1. the reaction MoO2(acac)2* → MoO2(acac)* + acac* on Mo(321) precovered with 5.4 CH3 per nm², 1.67 nm² cell, acac: acetylacetonate: harmonic transition-state theory on optB88-vdW//rev-vdW-DF2 (remark: the same calculation in rev-vdW-DF2 missed its lab check on clean surfaces' barriers; the layer rearranges into a higher form than its reference, and a lower one may exist; the barrier may be far too high, as the path may not begin at the reactant's lowest pose; the search may have missed a lower arrangement of the layer; DFT didn't follow the whole path; may be too fast, as any rise to the separated fragments isn't counted) lg(k$_{fwd}$/s⁻¹) at 200 °C -0.8, lg(k$_{fwd}$/s⁻¹) at 300 °C 1.6, lg(k$_{fwd}$/s⁻¹) at 400 °C 3.3
2. dissociation of adsorbed IrCl(CO)$_{3}$ into adsorbed Ir(CO)$_{3}$ and Cl on B-precovered Ir(111) (21.3 B atoms per nm²), 1.03 nm² cell: harmonic transition-state theory on r2SCAN+rVV10//rev-vdW-DF2 (remark: the same calculation in rev-vdW-DF2 missed its lab check on clean surfaces' barriers; the surface itself rearranges; an adsorbed state may be short-lived; the layer rearranges into a higher form than its reference, and a lower one may exist; the search may have missed a lower arrangement of the layer; no saddle, as the path falls straight to the products; may be too fast, as any rise to the separated fragments isn't counted) lg(k$_{fwd}$/s⁻¹) at 200 °C 12.8, lg(k$_{fwd}$/s⁻¹) at 300 °C 12.9, lg(k$_{fwd}$/s⁻¹) at 400 °C 12.9
3. the reaction Rh(cod)* + O* → Rh* + cyclo[CH(O)CH2CH2CHCHCH2CH2CH]* on Rh(100), cod: 1,5-cyclooctadiene: harmonic transition-state theory on r2SCAN+rVV10//rev-vdW-DF2 (remark: the same calculation in rev-vdW-DF2 missed its lab check on barriers; the saddle is only one stage's, and another may be higher; DFT didn't follow the whole path) log10 of the forward reaction rate per site in s⁻¹ at unit coverages and 200 °C -8.7, log10 of the forward reaction rate per site in s⁻¹ at unit coverages and 300 °C -5.2, log10 of the forward reaction rate per site in s⁻¹ at unit coverages and 400 °C -2.7, log10 of the site-normalized backward rate constant in s⁻¹ at unit coverages, 300 °C 0.9
4. reaction Ru(hfac)2(CO)2* → Ru(hfac)(CO)2* + hfac* on Ru(0001) precovered with 5.0 H per nm², 1.59 nm² cell, hfac: hexafluoroacetylacetonate: harmonic transition-state theory on rev-vdW-DF2 (remark: this method missed its lab check on clean surfaces' barriers; the search may have missed a lower arrangement of the layer; DFT didn't follow the whole path; may be too fast, as any rise to the separated fragments isn't counted) lg(k$_{fwd}$/s⁻¹) at 200 °C 7.7, lg(k$_{fwd}$/s⁻¹) at 300 °C 8.8, lg(k$_{fwd}$/s⁻¹) at 400 °C 9.6